Computed values

compound  symmetry  case  theory  result  expt.
PtS  #84  +0.75% [100]/[001] shear strain  hybrid DFT (HSE06)  computed lowest direct bandgap 1.370 eV; elastic strain energy 0.154 meV/atom; stress in shear 0.377 GPa  unstrained PtS (tetragonal, B17, P42/mmc): optical gap = 0.8 eV (polycrystal)
Ca$_2$NiO$_3$Br  #129  -  HSE06+D3(BJ)  formation energy per atom -2.3 eV atom⁻¹  -
WMoRu5Ag  Amm2  -  DFT (r2SCAN)  longest center-to-vertex distance in the Ru coordination polyhedron 2.848 Å  -
Cu$_3$IrCd$_8$  #221  -  DFT (LDA)  DOS within ~0.4 eV of E$_F$ 0.402 states/eV per atom  -
Na2MnSnSe4  I-4  +2.4% uniaxial strain along [001], other dimensions held  DFT-PBEsol  total magnetic moment per atom 0.0 μB/atom  -
ScGaN$_2$  #156  1.5 GPa  PET-MAD-S 1.6 (machine-learned potential)  volume 13 Å³/atom  -
Y$_2$FeC  #71  ferromagnetic (001) sheets with alternating magnetization  DFT-PBEsol  total magnetic moment per atom 0.0 μB/atom  -
Cu$_2$GeSe$_3$  #36  biaxial ε$_∥$ = -1.5%, (010) plane  hybrid DFT (HSE06)  computed lowest direct bandgap 0.999 eV; elastic strain energy 3.625 meV/atom; average in-plane stress (σ$_{xx}$ + σ$_{yy}$)/2 (tensile > 0) -1.788 GPa  unstrained Cu2GeSe3 (Imm2): band gap = 0.78 eV (direct)
RhNi$_2$Cu$_2$Al$_5$  #99  biaxial ε$_∥$ = -0.5%, (001) plane  r2SCAN+SOC  DOS within ~0.2 eV of E$_F$ 0.325 states/eV per atom; elastic strain energy 0.284 meV/atom; average in-plane stress (σ$_{xx}$ + σ$_{yy}$)/2 (tensile > 0) -0.936 GPa  -
La$_5$YSe$_4$  #87  -  PET-OMat-S (machine-learned potential)  formation energy per atom -1.3 eV atom⁻¹  -
SrZn$_4$Ge$_3$  #123  -  PBEsol+D3(BJ)  volume 18 Å³/atom  -
Hf₂ZrGeS₈  Cmmm, #65  -  DFT (r2SCAN)  theoretical density 4.892 g cm⁻³; average nearest-neighbor distance 2.459 Å; length of lattice vector a 8.350 Å; cell parameter along the b axis 8.493 Å; lattice constant c 7.441 Å; S-site bond length averaged over the 3 nearest neighbours 2.511 Å  -